1. hydroxylated wurtzite ZnO(0001), with 5.6 bridging OH per nm², surface Zn atom (bonded to 4 O; 1.3 Å below the adsorbate-free surface's top heavy atom; one of 2 alike) beside intact adsorbed H2O2, coverage 0.92 per nm²: HSE06 ΔSCF on r2SCAN+rVV10 geometries (remark: the slab has an unscreened polarization field; the slab's own field lowers the top's lines by roughly 0.2 eV against the substrate's; its calibration, in a metal, may not carry over; at best metastable, as a reacted form is lower; a bond of the surface opens) core-level Zn 2p3/2 binding energy (from the vacuum level of the adsorbate-free surface, calibrated to one measured line) 1024.76 eV
2. amorphous InGaZnO_x (In/Ga/Zn molar ratio 3/2/1), In atom (neighbours O at 2.05, 2.06, 2.15, 2.18 and 2.28 Å; nearest metal Ga at 2.86 Å; 2.43 Å from the defect) at an O vacancy (charge +2; the missing O was bonded to 4 In; nearest metals In at 2.3 Å, In at 2.4 Å, In at 2.6 Å, In at 2.7 Å and Ga at 3.3 Å): r2SCAN ΔSCF (remark: not checked against measurements; a learned potential made the glass; the structure isn't a minimum in HSE06; without the cell's charged background, about 0.2 eV higher per unit of positive charge) core-level In 3d binding-energy shift (relative to its element's mean in the defect-free film) 0.53 eV
3. an O vacancy in amorphous In-Ga oxide (In:Ga = 1:2), 180-atom sample no. 4: DD-PBE0 + transition-state theory with r2SCAN prefactors (remark: a learned potential made the glass; not checked against measurements; corrected for the glass's own relaxation) activation energy of the defect's diffusivity (charge +2, 100 to 400 °C) 1.57 eV, log10 of the diffusivity's Arrhenius prefactor in cm²/s (charge +2, 100 to 400 °C) -0.4
4. CH3N(CH3)CH2CHN(CH3)CH3/NiAl(100) (Al-terminated): rev-vdW-DF2 net Bader charge on the adsorbate -1.07 e, work function change on adsorption (one adsorbate per 1.0 nm²) -1.55 eV, highest harmonic wavenumber of the adsorbate 3020 cm-1
5. gaseous InMe(Me-amd), name: (N,N'-dimethylacetamidinato)(methyl)indium: G0W0@ωB97X-D3(BJ)//ωB97X-D3(BJ) (remark: not checked against measurements) binding energy of occupied level 25 (counted from the highest, with levels of like energy grouped) 29.0 eV
6. heavily arsenic-doped β-Ga2O3 (C2/m) with dopants occupying 8.33% of the gallium sites (3.2×10²¹ atoms/cm³), neutral impurity under periodic boundary conditions, site surrounded by 6 O, site-symmetry group m (C_s), cell held at the undoped r2SCAN lattice, without spin-orbit coupling: LAK on r2SCAN geometries (remark: not checked against measurements) calculated mean energy of the As s level in the gap (above the valence band edge) 1.89 eV, calculated bottom of the As s level in the gap (above the valence band edge) 1.42 eV, calculated top of the As s level in the gap (above the valence band edge) 2.09 eV, filling of the As s level in the gap 100 %, share on As of the As s level in the gap 30 %
7. α-Al2O3 (R-3c), Cl on O's site next to Mg on Al's site, charge +1, spin 1/2, about C1 symmetry, nucleus: Al with 5 O at 1.77 to 2.02 Å and 1 Cl at 2.26 Å, 2.02 Å from the atom with the most spin: PBEsol on HSE06 geometries (remark: this charge is never the stable one; the sign means little, as η is near 1) quadrupole coupling eQVzz/h of ²⁷Al -5.35 MHz
8. alpha-gallium(III) nitride, cadmium on the gallium site complexed with interstitial fluorine, charge -1, spin 1/2, about C1 symmetry, nucleus: N with 3 Ga at 1.88 to 2.02 Å and 1 Cd at 2.52 Å, with the most spin: HSE06 isotropic ¹⁴N hyperfine coupling a 25.6 MHz, axial ¹⁴N hyperfine coupling b (A∥ = a + 2b) 35.4 MHz, quadrupole coupling eQVzz/h of ¹⁴N 4.66 MHz, field-gradient asymmetry η 0.17, net spin on the atom (in its Voronoi cell) 0.750 electrons, net s spin on the atom (in its PAW sphere) 0.019 electrons
9. regular O atom (as a self-trapping site) near the interface of amorphous HfO2 on amorphous SiO2, a-HfO2 side, 1.1 Å from interface 1, site with 2 Hf nearest neighbors: HSE06 (remark: one site in one model) net spin moment (charge state +1) 1 μB, largest Hirshfeld spin of one atom, on O (charge state +1) 0.76 μB
10. PF/Mo5Si3(110) (Si-terminated): rev-vdW-DF2 (remark: this method missed its lab check) formation energy (against HF(g), PH3(g) and H2(g)) -1.40 eV
11. hexagonal La2O3 with a bare (0001) surface, O atom (in CHO2; bonded to C, and to La of the surface; accepting an H bond from O) of reacted HCOOH (split into CHO2 (on La) and H (on O)), adsorbate coverage of 0.83 per nm²: r2SCAN ΔSCF on r2SCAN+rVV10 geometries (remark: its lab check passed, but had no case like this; the substrate's O line converged slowly; other products may be lower) initial-state part of the O 1s shift (relative to the substrate's own line) 1.62 eV
12. α-cristobalite SiO2(101) with 4.9 single silanols per nm², band of the Si-O stretch of OH bonded to Si and Zn (one mode per cell) at the reacting site before the step Zn-O-H* + Hf(NMe2)4 → Zn-O-Hf(NMe2)3* + HNMe2 (earlier: ZnMe2 binds at O-H and loses Me as CH4, then H2O replaces the grafted group's Me with OH, releasing CH4), 1.6 nm² cell: rev-vdW-DF2 (remark: not checked against measurements) infrared intensity (per cell, field normal to the surface) 31 km/mol
13. Ga-Zn-O in the amorphous phase (Ga:Zn at. ratio 1:5), O atom (bonded to 1 Ga and 3 Zn; 3.15 Å from the defect) at interstitial H (charge +1; as a hydroxyl; nearest metals Zn at 2.3 Å, Zn at 2.4 Å, Zn at 2.4 Å, Ga at 2.6 Å and Zn at 3.1 Å): r2SCAN (remark: such values missed their lab check; a learned potential made the glass; includes a lasting rearrangement of the glass) quadrupole coupling C_Q of ¹⁷O 3.64 MHz, field-gradient asymmetry η 0.71
14. gaseous AlH3(OMe2), name: (dimethyl ether)trihydridoaluminium: binary-encounter-Bethe (BEB) theory on G0W0 levels//ωB97X-D3(BJ) (remark: not checked against measurements) electron-impact ionization rate coefficient (Maxwellian electrons, kT = 2 eV) 3.3e-16 m³/s, electron-impact ionization rate coefficient (Maxwellian electrons, kT = 3 eV) 2.7e-15 m³/s, electron-impact ionization rate coefficient (Maxwellian electrons, kT = 5 eV) 1.7e-14 m³/s, electron-impact ionization rate coefficient (Maxwellian electrons, kT = 10 eV) 8.7e-14 m³/s
15. amorphous InGaZnO_x (In/Ga/Zn molar ratio 10/1/1), O atom (neighbours Zn at 1.96 Å (which has 5 O), In at 2.11 Å (6 O), In at 2.13 Å (3 O); 3.06 Å from the defect) at an O vacancy with one H 3.6 Å away (charge -1; as H on metal; the missing O was bonded to 3 In and 1 Zn; the metals nearest to the vacant site are In at 1.7 Å, In at 2.0 Å, In at 2.3 Å, In at 3.5 Å and In at 3.9 Å): LAK ΔSCF on r2SCAN geometries (remark: not checked against measurements; a learned potential made the glass; it may ionize in a larger cell; metals trap two of the electrons, and in HSE06 such forms are almost never as stable as charge +1; without the cell's charged background, about 0.2 eV higher per unit of positive charge) core-level O 1s binding-energy shift (relative to its element's mean in the defect-free film) -0.36 eV
16. wurtzite ZnS with Mg on 41.7% of the cation sites, stress-free, one quasi-random Zn28Mg20S48 cell, single domain: r2SCAN+rVV10 (remark: not checked against measurements) piezoelectric constant e33 0.41 C/m², piezoelectric constant e31 -0.22 C/m², piezoelectric constant e15 -0.18 C/m², piezoelectric constant e31,f of a clamped film -0.38 C/m²
17. regular Si-O bond near the interface of HfO2/nitrided SiO2 on Si(001), 1.4 Å into the amorphous SiO2 from interface 2, the first interface of SiO2 with HfO2, total charge 0, reaction: among the atoms of Si-O + a free H atom, a step that breaks Hf-O and Hf-O and forms Hf-O, Hf-O, Hf-O and O-H: r2SCAN+rVV10 + transition-state theory with a kT/h prefactor (remark: one path at one site in one model; a more direct path may be much lower; the path may cross electronic states; may include a change elsewhere in the stack; not checked against measurements) log10 of the zero-point-corrected forward rate per second (at 125 °C) -2.9, log10 of the zero-point-corrected forward rate per second (at 400 °C) 3.8
18. ZrO2(001) (monoclinic phase, bare surface), etch step CHF3(g) → CF2 (near the surface, with no covalent bond to it) + F (on 2 Zr) + H (on 1 O) (CHF3 breaking its C-F bond), in-plane supercell area: 1.07 nm2: transition-state theory on HSE06-D3(BJ)//r2SCAN+rVV10 (remark: not checked against measurements; other bonds change too; the surface is metastable, as it has a lower form) log10 of the rate of crossing the barrier in s⁻¹ (from the gas at 1 Torr, per free site, 25 °C) -3.1, log10 of the rate of crossing the barrier in s⁻¹ (from the gas at 1 Torr, per free site, 250 °C) -1.1, log10 of the rate of crossing the barrier in s⁻¹ (from the gas at 1 Torr, per free site, 600 °C) 0.3, log10 of the rate constant of crossing the barrier in s⁻¹ (from the adsorbed state, 25 °C) 0.4, log10 of the rate constant of crossing the barrier in s⁻¹ (from the adsorbed state, 250 °C) 5.6, log10 of the rate constant of crossing the barrier in s⁻¹ (from the adsorbed state, 600 °C) 8.4
19. gaseous Si(NMe2)3(OH), name: tris(dimethylamino)(hydroxy)silane: G0W0@ωB97X-D3(BJ)//ωB97X-D3(BJ) (remark: not checked against measurements) binding energy of occupied level 17 (counted from the highest, with levels of like energy grouped) 20.1 eV, binding energy of occupied level 18 (counted from the highest, with levels of like energy grouped) 21.1 eV, binding energy of occupied level 19 (counted from the highest, with levels of like energy grouped) 22.8 eV, binding energy of occupied level 20 (counted from the highest, with levels of like energy grouped) 27.3 eV, binding energy of occupied level 21 (counted from the highest, with levels of like energy grouped) 27.9 eV, binding energy of occupied level 22 (counted from the highest, with levels of like energy grouped) 30.9 eV
20. vacant O site in amorphous In–Ge oxide (In:Ge = 5:1), averaged over sites: HSE06 (remark: a learned potential made the glass; not checked against measurements) lowest single-hop barrier (charge +2, the vacancy moves) 0.64 eV
21. C interstitial defect in the vicinity of the nitrided SiO2/4H-SiC{0001} polar-face interface, 0.4 Å into the 4H-SiC from interface 1, the Si face, (0001), of 4H-SiC against nitrided SiO2, bonded to 4 Si at charge +2, bonded to 4 Si at charge -2, Fermi level at the VBM of 4H-SiC, against graphite: HISS (remark: one site in one model; the defect moves or rebonds away from this site; not checked against measurements) formation energy (charge +1) 3.46 eV, formation energy (charge 0) 5.01 eV, formation energy (charge -1) 7.58 eV, formation energy (charge -2) 10.82 eV
22. trisilylamine adsorbed on fluorinated rutile SnO2(110), with 4.7 terminal F and 4.7 bridging F per nm², coverage 0.78 per nm², reacted: 1 of its Si on 2 F, rearranged, and in the adsorbate 1 Si-H bond opened and 1 N-H bond formed: r2SCAN+rVV10 (remark: not checked against measurements; electrons probably enter the slab's conduction band, so it's sensitive to the cell and method; depends on the slab's thickness; other products may be lower) reactive adsorption energy from the gas (negative if exothermic) -2.09 eV
23. amorphous InGaZnO_x (In/Ga/Zn molar ratio 2/1/2), Ga atom (bonded to 5 O at 1.82 to 2.20 Å), no defects, quench #7: HSE06 on r2SCAN geometries (remark: such values missed their lab check; a learned potential made the glass; the sign means little, as η is near 1) quadrupole coupling C_Q of ⁷¹Ga -15.0 MHz
24. zinc blende gallium(III) arsenide (F-43m, #216), carbon on the arsenic site complexed with tellurium on the arsenic site, charge 0, atom: C with 4 Ga at 2.02 to 2.05 Å, part of the defect: HSE06 ΔSCF on r2SCAN geometries (remark: such values missed their lab check; one k-point can split like atoms by about 0.3 eV) core-level C 1s binding-energy shift (relative to C on As's site at charge -1) 0.28 eV
25. Sn–O bond cleavage in Sn(OH)-OSnOH (a cluster model of SnO) by H2O2 in aqueous solution with the reagent's O–O bond left intact, 3 extra explicit H2O, [etchant] = 1 M, incoming ligand coordinates to the metal first: ωB97M-V/SMD//B3LYP-D4 (remark: this method missed its lab check; includes the metal's uptake of water; the metal may hold too few waters; forms with a further bridge, which can be much lower, were left out) electronic energy of the reactant complex relative to the separated reactants -143.1 kJ/mol, electronic energy of the first transition state relative to the separated reactants (Sn-O forms, Sn-O breaks and H transfer) -103.9 kJ/mol, electronic energy of the first intermediate relative to the separated reactants (with the bond whole and a new group other than water on the metal) -143.7 kJ/mol, electronic energy of the second transition state relative to the separated reactants (Sn-O forms and H transfer) -116.4 kJ/mol, electronic energy of the second intermediate relative to the separated reactants (with the bond whole and a new group other than water on the metal) -130.2 kJ/mol, electronic energy of the third transition state relative to the separated reactants (Sn-O breaks and H transfer) -103.2 kJ/mol
26. bare, unpassivated (001) surface of the C54 polymorph of TiSi2, C atom (bonded to 3 H and C; one of 4 alike) of intact adsorbed Hf(NEtMe)4, adsorbate coverage of 0.64 per nm²: r2SCAN ΔSCF on r2SCAN+rVV10 geometries (remark: not checked against measurements; the thin slab distorts; the surface is metastable, as it has a lower form) initial-state part of the C 1s shift (relative to C bonded to 3 H and C in gaseous Hf(NEtMe)4, after adding the adsorbate-free surface's work function) 0.82 eV
27. SnSSe (Se-Sn-S from the bottom) on HfSe2 bilayer with both layers on AbC sites, stacking order: bottom → top, anions: uppercase, in-plane lattices: strained to match: LDA (remark: not checked against measurements) valence band maximum relative to the vacuum above -5.937 eV, conduction band minimum relative to the vacuum above -5.737 eV
28. cyclo[C(CH2)CCCHCH(O)](ads) + O(ads) → cyclo[C(CH)CCCHCH(O)](ads) + OH(ads) on Ir(100): r2SCAN+rVV10//rev-vdW-DF2 (remark: not checked against measurements) reaction energy (each species adsorbed separately) 0.13 eV
29. α-quartz GeO2 (P3121), vacancy of Ge, net spin 0 μB at charge 0 and 1 μB at charge -1, in a metastable form at charge -1: r2SCAN (remark: one charge is never the lowest (negative U); this method missed its lab check) transition level above valence band (0/-1) 4.00 eV, transition level below conduction band (0/-1) 0.22 eV
30. gas-phase abstraction Mo(PhEt)2 + OH → Mo(cyclo[C(CH2CH2)CHCHCHCHCH])(PhEt) + H2O, PhEt: ethylbenzene: ωB97X-D3(BJ) reaction entropy at 298 K and 1 bar 19.9 J/(mol K), zero-point contribution to the reaction enthalpy -5.6 kJ/mol
31. wurtzite AlN (P63mc), Si on Al's site next to Zn on Al's site, charge +1, spin 1/2, about C1 symmetry, nucleus: Al with 4 N at 1.86 to 1.92 Å, 1.9 Å from the atom with the most spin: DD-PBE0 on HSE06 geometries (remark: the isotropic part lacks core polarization) isotropic ²⁷Al hyperfine coupling a -25.5 MHz, axial ²⁷Al hyperfine coupling b (A∥ = a + 2b) 1.23 MHz
32. intermetallic ScAl (Pm-3m, #221), tungsten diffusion via vacancies, from substitutional W on the Sc sublattice plus an Sc vacancy, the most stable pair having W on an Al site: PBEsol on r2SCAN geometries (remark: not checked against measurements; activation energies built on it missed their lab check) migration barrier (in all three dimensions) 2.00 eV, top of the highest hop in which the guest moves (above the lowest guest-vacancy pair) 2.00 eV